Q: What does r2SCAN give for an In atom (bonded to 5 O at 2.09 to 2.27 Å) in amorphous In-Ga-Zn oxide (In:Ga:Zn = 3:2:1) (defect-free, quenched sample 1) (remark: such values missed their lab check, which had only other elements; a learned potential made the glass)?
A: The quadrupole coupling C_Q of ¹¹⁵In is 268 MHz and the field-gradient asymmetry η is 0.72.

Task: estimate the HSE06 at r2SCAN's lattice result for carbon in an interstitial position (C$_{\mathrm{i}}$) in β-silicon nitride (charge state +2, Cs symmetry) (remark: the structure may be metastable in r2SCAN).
Answer: mean distance from C to 2 N neighbours (for the defect's C) 1.382 Å

Q: What does PBEsol on rescaled r2SCAN geometries give for a freestanding (100) thin film (t = 1.24 nm) of cobalt disilicide [Fm$\bar{3}$m] (conduction along [011] at 300 K, ordered array of 7.1 fluorine adatoms per nm² on the upper face of 9 atomic layers ending in silicon on both sides) (remark: not checked against measurements)?
A: The ballistic conductance per width (Fermi level shifted by -0.2 eV) is 12.8 G₀/nm, the ballistic conductance per width (Fermi level shifted by -0.1 eV) is 12.5 G₀/nm, the ballistic conductance per width (Fermi level shifted by +0.1 eV) is 12.4 G₀/nm and the ballistic conductance per width (Fermi level shifted by +0.2 eV) is 10.8 G₀/nm.

Task: estimate the optB88-vdW//rev-vdW-DF2 result for the TiSi(210) surface reaction SiBr$_{2}$I* → SiBr$_{2}$* + I* (Si-terminated slab, cell edges b < c < a) (remark: not checked against measurements).
Answer: reaction energy (each species adsorbed separately) -0.14 eV

Task: estimate the HSE06 result for aluminum-site molybdenum (Mo$_{\mathrm{Al}}$) in B3 aluminum phosphide (remark: less sure for a partly filled d or f shell).
Answer: transition level above valence band (+1/0) 1.46 eV, transition level below conduction band (+1/0) 0.83 eV, transition level above valence band (0/-1) 2.08 eV and transition level below conduction band (0/-1) 0.20 eV

Q: What does HSE06 give for a magnesium–vacancy defect pair (Mg$_{\mathrm{Hf}}$–V$_{\mathrm{O}}$) in baddeleyite-type hafnium oxide (charge +1, spin 1/2, on the O site with 3 Hf at a mean 2.08 Å, about C1 symmetry, nucleus: Hf with 7 O at 2.02 to 2.24 Å, 2.18 Å from the atom with the most spin) (remark: this charge is never the stable one)?
A: The net spin on the atom (in its Voronoi cell) is -0.010 electrons, the net p spin on the atom (in its PAW sphere) is -0.001 electrons and the net d spin on the atom (in its PAW sphere) is -0.010 electrons.

Q: What does transition-state theory on rev-vdW-DF2//r2SCAN+rVV10 give for bis(ethylbenzene)molybdenum adsorbed on a full inhibitor layer of butylphosphonic acid (bound by BuPO3H2 + OH* → PC4H10O3* + H2O; 5.4 per nm²), less one molecule per cell, on amorphous Al2O3 with 7.2 OH per nm² (1.11 nm² cell) (remark: not checked against measurements; crowded by its periodic images; one patch of a glass that a learned potential made; the reference layer relaxed to a lower form; the slab has a lower form; with estimated vibrations)?
A: The Arrhenius activation energy of molecular desorption (250 °C) is 0.73 eV, the log10 of the rate constant of molecular desorption in s⁻¹ (150 °C) is 9.7, the log10 of the rate constant of molecular desorption in s⁻¹ (250 °C) is 11.4 and the log10 of the rate constant of molecular desorption in s⁻¹ (350 °C) is 12.5.

Q: What does r2SCAN-D4/SMD//B3LYP-D4 give for rupture of the silicon–oxygen bond of the low-k organosilicate model compound Si(CH$_{3}$)(OH)$_{2}$-OSi(OH)$_{3}$ by H$_{3}$PO$_{4}$ in an aqueous medium (3 additional explicit water molecules, 1 M etchant, associative mechanism) (remark: this method missed its lab check; in ωB97M-V/SMD it lies below a neighboring minimum, so is no barrier from that side)?
A: The Gibbs energy of the first transition state relative to the separated reactants (Si-O forms, 25 °C) is 67.2 kJ/mol.

Task: estimate the HISS result for an O vacancy holding two H in amorphous In-Ga-Zn oxide (In:Ga:Zn = 2:1:1) (remark: a learned potential made the glass; not checked against measurements).
Answer: standard deviation over sites of the reaction energy per H of filling the vacancy from H2 gas (charge 0 when empty and 0 when filled, Fermi level at the conduction band minimum) 0.19 eV and standard deviation over sites of the reaction energy per H of filling the vacancy from H2 gas (charge +2 when empty and 0 when filled, Fermi level at the conduction band minimum) 0.27 eV

Q: What does r2SCAN+rVV10//rev-vdW-DF2 give for the reaction of adsorbed Pt(CH$_{3}$)$_{2}$ with adsorbed H to give adsorbed Pt(CH$_{3}$) and CH$_{4}$ on silicon-terminated PtSi(011) (lattice constants b < a < c) (remark: this method puts whole depositions too far uphill; a pose with a barely broken bond is lower)?
A: The reaction energy (each species adsorbed separately) is 0.41 eV.

Q: What does r2SCAN+rVV10 give for HNEt2 adsorbed on amorphous SiO2 with 4.1 OH per nm² (molecularly adsorbed at 0.69 per nm²) (remark: this method missed its lab check; one small patch, and a learned potential made the glass; the surface is metastable, as it has a lower form; at best metastable, as a reacted form is lower in r2SCAN+rVV10)?
A: The adsorption energy (negative if bound) is -1.08 eV.

Q: What does HSE06 ΔSCF on r2SCAN+rVV10 geometries give for a Si atom (in H2ISi; bonded to 2 H and I, and to Ge of the surface) of reacted SiH2I2 (split into H2ISi (on Ge and Si) and I (on Si)) on bare Si$_{0.5}$Ge$_{0.5}$(100) in the p(2×2) buckled-dimer reconstruction (adsorbed at a surface density of 0.82 × 10¹⁴ per cm²) (remark: its lab check passed, but had no case like this; one random arrangement of the alloy; other products may be lower; less sure, as electrons probably drifted into a level that the hole pulls down)?
A: The core-level Si 2p3/2 binding energy (from the vacuum level of the adsorbate-free surface, calibrated to one measured line) is 105.94 eV and the core-level Si 2p3/2 binding-energy shift (relative to the substrate's own line) is 1.71 eV.

Q: What does ωB97M-V//PBE0-D3(BJ) give for the gas-phase reaction Ni(CO)3(N2) → Ni(CO)2(N2) + CO (remark: this method missed its lab check; unsure, as CCSD(T) disagrees)?
A: The bond dissociation enthalpy at 298 K is 93.2 kJ/mol, the Gibbs energy of reaction at 298 K and 1 bar is 47 kJ/mol, the Gibbs energy of reaction at 500 K and 1 bar is 15 kJ/mol and the Gibbs energy of reaction at 700 K and 1 bar is -16 kJ/mol.

Q: What does ωB97M-V/SMD//B3LYP-D4 give for the reaction of SiH$_{2}$(SiH$_{3}$)-SiH$_{3}$ with H$_{2}$O$_{2}$/HF in water (Si-Si bond oxidation, silicon cluster model) (3 extra explicit H2O, preassociated etchant at 1 mol/L, concerted oxidation) (remark: this method missed its lab check)?
A: The Gibbs energy barrier at 25 °C (largest rise from the reactants or any minimum reached first) is 129.9 kJ/mol and the log10 of the Eyring rate per bond in s⁻¹ (25 °C, 1 mol/L of preassociated etchant) is -10.0.

Q: What does ωB97M-V/C-PCM//B3LYP-D4 give for the aqueous cleavage of the Si-Si bond of SiH3-SiH3 (a cluster model of silicon) by HF2⁻ with NH4⁺ (associative route in 1 M pre-associated etchant with 3 extra explicit solvent waters) (remark: this method missed its lab check; the change with temperature is unreliable)?
A: The log10 of the Eyring rate per bond in s⁻¹ (80 °C, 1 mol/L of preassociated etchant) is -4.2.

Task: estimate the r2SCAN with half a core hole result for an O atom (of a hydroxyl; neighbours Ga at 1.94 Å (which has 4 O), Zn at 2.05 Å (4 O), Zn at 2.21 Å (5 O); H at 0.998 Å; 1.0 Å from the defect) at interstitial H (charge +1; as a hydroxyl; nearest metals Ga at 2.4 Å, Zn at 2.5 Å, Zn at 2.6 Å, Zn at 2.8 Å and Ga at 2.9 Å) in amorphous 1:1:2 indium-gallium-zinc oxide (remark: such values missed their lab check; a learned potential made the glass).
Answer: shift of the onset of the O K-edge absorption (relative to the same atom without the defect) 2.22 eV and shift of the centroid of the O K-edge absorption (relative to the same atom without the defect) 1.36 eV

Q: What does HSE06 on r2SCAN+rVV10 geometries give for a t-Hf$_{0.5}$Zr$_{0.5}$O$_{2}$ (100) slab in vacuum (P42/nmc, 5 cation layers) (Miller indices referred to a 3.6 × 3.6 × 5.2 Å cell, alternating Hf and Zr planes, clean surface) (remark: not checked against measurements)?
A: The surface energy (mean of both faces) is 1.55 J/m², the energy relative to the bulk monoclinic (P21/c) phase is 842.2 meV per cation, the energy of the crystal that it was cut from relative to the bulk monoclinic (P21/c) phase is 124.3 meV per cation and the magnitude of the difference between its faces' vacuum levels is 0.00 eV.

Q: What does RPBE give for CO adsorbed on Ru(0001), with a full layer of H in fcc hollows (coverage 0.99 per nm², intact) (remark: not checked against measurements)?
A: The adsorption energy (negative if bound) is -0.50 eV.

Q: What does PBEsol + Boltzmann transport with a constant mean free path give for ditungsten nitride [I4$_{1}$/amd] (structure optimized with r2SCAN) (remark: the same calculation in r2SCAN missed its lab check; the lattice has imaginary phonons at 295 K in one or more functionals)?
A: The ordinary weak-field Hall coefficient at 295 K (negative if electron-like) (field along a) is -2.25 ×10⁻¹⁰ m³/C, the ordinary weak-field Hall coefficient at 295 K (negative if electron-like) (field along c) is -1.42 ×10⁻¹⁰ m³/C and the ordinary weak-field Hall coefficient at 295 K (negative if electron-like) (averaged over directions) is -1.97 ×10⁻¹⁰ m³/C.

Task: estimate the r2SCAN-D4//ωB97X-D3(BJ) result for the gas-phase ion-pair formation e⁻ + Sn(NMe2)2 → Sn(NMe2)⁺ + NMe2⁻ + e⁻ (remark: not checked against measurements).
Answer: thermochemical threshold energy at 0 K 8.35 eV

Task: estimate the PBE0-D3(BJ)//ωB97X-D3(BJ) result for the gas-phase addition MoO2F2 + BCl3 → MoO(BCl2O)ClF2 (remark: not checked against measurements).
Answer: reaction enthalpy at 298 K -76.0 kJ/mol

Task: estimate the ωB97M-V/SMD//B3LYP-D4 result for the acid hydrolysis of the Si–C bond in Si(CH$_{2}$SiH$_{3}$)$_{2}$F-CH$_{2}$SiH$_{3}$ (a cluster model of SiC or SiCO) by H$_{3}$O⁺ in aqueous solution (microsolvated by 3 additional H2O, c(etchant) = 1 mol/L, direct path without an adduct) (remark: this method missed its lab check; probably too high, as the hydronium must stay beside the bond).
Answer: Gibbs energy of the reactant complex relative to the separated reactants (25 °C) 43.2 kJ/mol, Gibbs energy of the first transition state relative to the separated reactants (2 H transfers, 25 °C) 171.0 kJ/mol, Gibbs energy of the intermediate relative to the separated reactants (with the bond whole, 25 °C) 159.8 kJ/mol and Gibbs energy of the product complex relative to the separated reactants (25 °C) -43.4 kJ/mol

Task: estimate the PBEsol result for CuAl in the amorphous state (melt-quench model) (remark: a learned potential made the glass).
Answer: typical distance from Al to the nearest Al 2.71 Å, typical distance from Al to the nearest Cu 2.45 Å and typical distance from Cu to the nearest Cu 2.47 Å

Task: estimate the r2SCAN result for magnesium-site germanium (Ge$_{\mathrm{Mg}}$) in B1 magnesium oxide (ground-state configuration in each charge state) (remark: not checked against measurements).
Answer: isotropic principal value of the elastic dipole (positive if it expands the crystal) (charge +2, Fermi level at the valence band top) 1.6 eV

Task: estimate the r2SCAN+rVV10 result for one potassium atom on free-standing monolayer 1H-MoSe$_{2}$ with oxygen in place of one selenium of the upper face (adsorbed from above).
Answer: Bader charge of K 0.90 e and shortest K-O distance 2.47 Å

Q: What does r2SCAN+rVV10//rev-vdW-DF2 give for CH$_{2}$NH(ads) on Ti$_{5}$Si$_{3}$(0001) with Si/Ti termination (remark: the same calculation in rev-vdW-DF2 missed its lab check on binding energies; run without spin, with rev-vdW-DF2's change with spin added; the program warned about an electronic state)?
A: The harmonic free energy of adsorption at 10 Pa (200 °C) is -1.69 eV, the harmonic free energy of adsorption at 10 Pa (300 °C) is -1.42 eV and the harmonic free energy of adsorption at 10 Pa (400 °C) is -1.15 eV.

Q: What does B2GP-PLYP-D3(BJ)//ωB97X-D3(BJ) give for TaCl$_{2}$⁻ formation by electron attachment to gas-phase TaFCl$_{2}$ with loss of a neutral fluorine atom (remark: not checked against measurements; a ground state's spin is unsure)?
A: The thermochemical threshold energy at 0 K is 4.87 eV.

Q: What does transition-state theory on r2SCAN+rVV10 give for the reaction HfCp(NMe2)3 → C11H22HfN3* + H* (by C-H scission; HfCp(NMe2)3 = (cyclopentadienyl)tris(dimethylamido)hafnium) at a full inhibitor layer of trimethoxy(propyl)silane (bound by Si(nPr)(OMe)3 → SiC5H13O2* + CH2O* + ½ H2; 2.0 per nm²) on bare W(110) (1.48 nm² cell, gas at 10 Pa) (remark: not checked against measurements; a product has no bond to the surface, and might desorb; the inhibitors move aside, over an unknown barrier; with estimated vibrations)?
A: The log10 of the reverse rate constant in s⁻¹ (250 °C) is 4.6.

Task: estimate the r2SCAN result for one H atom captured by the Ta monovacancy in tantalum carbide [Fm$\bar{3}$m] (H at a site neighboring 1 C).
Answer: shortest H-C distance 1.10 Å, distance of H from the nearest ideal C site (an occupied one) 1.09 Å and distance of H from the nearest vacated Ta site 1.1 Å

Q: What does r2SCAN give for the 11 O atoms (those within 4 Å of the defect) at interstitial H (charge -1; as H on metal; nearest metals Zn at 1.7 Å, Zn at 2.1 Å, Ga at 2.5 Å, In at 3.2 Å and Zn at 3.4 Å) in amorphous 1:3:2 indium-gallium-zinc oxide (remark: not checked against measurements; a learned potential made the glass; usually not the lowest form at this charge; without the cell's charged background, about 0.2 eV higher per unit of positive charge)?
A: The mean initial-state O 1s binding-energy shift (relative to the same atoms without the defect) is -0.08 eV.

Task: estimate the ωB97X-D3(BJ) result for the gas-phase oxidative addition Rh(C2H4)2(acac) + HCl → RhH(C2H4)2(acac)Cl (acac: acetylacetonate).
Answer: activation entropy at 298 K and 1 bar (from separated reactants, singlet path) -138.5 J/(mol K) and zero-point contribution to the activation enthalpy (from separated reactants, singlet path) 3.1 kJ/mol

Q: What does r2SCAN give for an O atom (bonded to 2 In, 1 Ga and 1 Zn; 3.08 Å from the defect) at interstitial H (charge +1; as a hydroxyl; nearest metals In at 2.4 Å, Zn at 2.5 Å, Zn at 2.6 Å, In at 2.6 Å and Ga at 2.7 Å) in InGaZnO$_{4}$ (amorphous) (remark: not checked against measurements; a learned potential made the glass; without the cell's charged background, about 0.2 eV higher per unit of positive charge; with the core hole its sign may differ)?
A: The initial-state O 1s binding-energy shift (relative to its element's mean in the defect-free film) is 0.38 eV and the initial-state O 1s binding-energy shift (relative to the same atom without the defect) is 0.09 eV.